{"compound": "freestanding (001)-oriented HfO2 thin film 6 cation layers thick, cut from the ferroelectric orthorhombic Pca2_1 phase", "system": "polar axis c, 1×2 cell, with 2 × (OH⁻ added on the positive face and H⁺ added on the negative face), doped with 1 Be for Hf and 1 O vacancy per 52 Å² cell, dopants in the middle layers", "method": "r2SCAN+rVV10", "remark": "not checked against measurements; sensitive to the arrangement of H; the k-mesh can miss a band edge", "E_vac − E_VBM at the negative polar surface [eV]": 7.16, "P+ surface electron affinity [eV]": 2.36, "electron affinity (negative polarization face) [eV]": 3.00, "computed band-gap energy (counting any surface states) [eV]": 4.17}
{"compound": "near-interfacial V_N in an amorphous Al2O3/Si3N4 bilayer, both layers amorphous", "system": "3.1 Å into the amorphous Si3N4 from interface 2, at a site bonded to 3 Si, Fermi level at the VBM of amorphous Si3N4, against N2 molecules", "method": "HSE06", "remark": "one site in one model; the carrier is trapped on other atoms nearby; not checked against measurements", "E_f (q = +2) [eV]": 1.01}